DFT results

With mBEEF, we obtain for the (10-10) face of Hf2AlB6 [P6/mmm, hexagonal] (film 13.9 angstroms in thickness) (remark: doubtful: it includes the strain energy of another functional's geometry) a surface energy σ of 3.35 J/m².

Calculations on Sc3Fe8Ga [Cm, monoclinic] with DFT (PBEsol) (remark: doubtful: it relaxed to a cell whose proportions differ from the given one's by over 8%) yield an average DOS within approximately ±0.4 eV of the Fermi level of 0.857 states/eV per atom, an electron spin polarization in an energy window around EF of -4.26 % and a largest local magnetic moment (spin contribution) of 1.741 μB.